First-principles data

Within r²SCAN+rVV10, bis(ethylcyclopentadienyl)ruthenium(II) on the clean Rh(111) surface (associative (non-dissociative) adsorption at 1.01 nm⁻²) (remark: partly dissociated, with a bond stretched by over 18%) is found to have a Bader charge on the adsorbate (net, positive for electron loss) of 0.00 e.

A freestanding nanowire (growth direction [110], diameter 1.94 nm) of cobalt disilicide [Fm-3m] (89-atom Co30Si59 repeat unit, axial transport at 300 K) was studied in DFT (r2SCAN) (remark: not checked against measurements; its moments are unsure; another spin state competes), where its conductance in the ballistic limit equals 23.3 G₀, its ballistic Landauer conductance per cross-sectional area G/A equals 0.610 ×10¹⁵ S/m², its per-area ballistic conductance ratio (G/A)/(G/A)_bulk equals 0.764 and its conductivity ratio σ/σ_bulk assuming equal, constant relaxation times equals 0.391.

The band of the bend of OH bonded to two Hf (mixed with the antisymmetric Hf-O stretch of OH bonded to two Hf; the 3rd highest in wavenumber of 4 such; one mode per cell) at the reacting site after the step O-H* + HfCl4 → O-HfCl3* + HCl on amorphous HfO2 with 6.7 OH per nm² (1.2 nm² cell) was studied in r²SCAN+rVV10 (remark: such values missed their lab check in r2SCAN+rVV10; one small patch, and a learned potential made the glass; the product may have lower forms), where its band position (harmonic approximation) equals 606 cm⁻¹.

Within DD-PBE0 on HSE06 geometries, interstitial vanadium (V, which isn't a vacancy) in zinc-blende SiGe [F-43m] (an ordered alloy, charge +1, spin 2, about Td symmetry, nucleus: V with 4 Si at 2.51 Å and 6 Ge at 2.80 to 2.82 Å, part of the defect and with the most spin) (remark: not checked against measurements; the ground state is unsure; a mean over unlike nuclei or directions) is found to have a quadrupole coupling constant e²qQ/h for ⁵¹V of 0.00 MHz.

Within r²SCAN on r²SCAN+rVV10 geometries, a surface O atom (bonded to Si, and to Mo of the adsorbate; 0.4 Å below the adsorbate-free surface's top heavy atom) beside the adsorbed product of the step O-H* + O-MoCl4* → (O)2MoCl3* + HCl (earlier: MoCl5 binds at O-H and loses Cl as HCl) on amorphous SiO2 with 4.1 OH per nm² (coverage 0.69 per nm²) (remark: one small patch, and a learned potential made the glass; the surface is metastable, as it has a lower form; the product may have lower forms) is found to have a ground-state q_Bader(O) of -1.29 e and a Bader charge on O in the core-hole state, including the charge of the hole of -0.80 e.

A surface Zn atom (bonded to 3 O, and to O of the adsorbate; 1.4 Å below the adsorbate-free surface's top heavy atom) beside the adsorbed product of the step O-InEt2* + H2O → O-InEt(OH)* + C2H6 (earlier: InEt3 binds at O-H and loses Et as C2H6) on hydroxylated wz-ZnO(0001) (5.6 μ-OH nm⁻²) (at a coverage of 0.92/nm²) was studied in PBEsol ΔSCF on r²SCAN+rVV10 geometries (remark: its lab check passed, but had no case like this; the slab has an unscreened polarization field; the slab's own field lowers the top's lines by roughly 0.2 eV against the substrate's; its calibration, in a metal, may not carry over; the product may have lower forms), where its Zn 2p3/2 BE (vs. E_vac of the adsorbate-free surface, one-point calibration to experiment) equals 1023.96 eV.

Within LAK on r²SCAN geometries, an In atom (bonded to 5 O; 3.75 Å from the defect) at an O vacancy (charge +2; the missing O was bonded to 3 Ga; nearest metals Ga at 2.1 Å, Ga at 2.5 Å, Ga at 2.8 Å, Ga at 3.1 Å and Ga at 3.2 Å) in indium gallium oxide (amorphous, 1 In per 5 Ga) (remark: such values missed their lab check, which had only other elements; a learned potential made the glass) is found to have a nuclear quadrupole interaction constant C_Q(¹¹⁵In) of -269 MHz.

a rutile TiO2 supercell (8 formula units) containing 1 oxygen vacancy and 2 Y substituting for Ti ((110) layer lattice-matched by strain to IrO2, lowest in energy of the arrangements tried, Cm space group) was studied in r²SCAN+rVV10 (remark: not checked against measurements; the rutile cell may be better seen as another phase, as it has trigonal-prismatic sites; the rutile cell is partly reconstructed; for one orientation of the dopants; the film keeps a shear from its dopants' order), where its εin-plane imposed through the basal lattice constant (tensile strain positive) equals -5.57 % and its in-plane epitaxial strain applied through c (positive for tension) equals 0.77 %.

Within DD-PBE0 on HSE06 geometries, the (Na_{Mg}–Na_{Mg}) defect complex in magnesia (charge 0, spin 1, about D2h symmetry, nucleus: Mg with 6 O at 2.07 to 2.19 Å, 2.19 Å from the atom with the most spin, mean of 4 alike) (remark: HSE06, which gave the structure, may spread the hole too far) is found to have a magnesium-25 quadrupole coupling constant eQV_zz/h of 4.51 MHz and a ∫(ρ↑ − ρ↓) dV over the atom's Voronoi cell of -0.005 electrons.

a short-circuited W(110)/Hf0.5Zr0.5O2(001)/W(110) capacitor with a polar Pca2_1 film (8 cation planes thick, ordered alloy, bcc W strained to fit the film, single domain, polarization counted from cubic fluorite, with Ge in place of all the outermost cations at its top interface, polarized toward the top interface) was studied in HSE06 band edges on the r²SCAN+rVV10 line-up (remark: this method missed its lab check; an interface reacted), where its electron injection barrier at the electrode from which the polarization points away equals 1.89 eV, its n-type Schottky barrier with polarisation pointing towards the interface equals 1.77 eV, its Schottky barrier for holes ΦBp (P away from the contact) equals 3.86 eV and its hole injection barrier at the electrode to which the polarization points equals 3.99 eV.

Within r²SCAN+rVV10, initially bare TiN(100), after adsorbing 1.4 I per nm² (0.71 nm² cell) is found to have a mean net atomic charge (Bader) of added I with 1 Ti neighbors of -0.64 e and a ⟨d(I–Ti)⟩ for added I bonded to 1 Ti of 2.768 Å.

The reaction O-H* + Ni(iPr-amd)2 → O-Ni(iPr-amd)* + HiPr-amd (first ligand exchange; iPr-amd = N,N'-diisopropylacetamidinato) on hydroxyl-terminated α-Al2O3(0001), 15.3 bridging OH per nm² (lateral cell area of 1.37 nm²) was studied in ωB97M-V//r²SCAN+rVV10 (remark: r2SCAN+rVV10 missed its lab check on barriers; a higher saddle may lie on the way; a spin crossing wasn't calculated; the path ends above the lowest product, and the step's own rise may be far lower), where its energetic span of the reaction path, desorption included (largest rise from any state to a later one) equals 1.35 eV.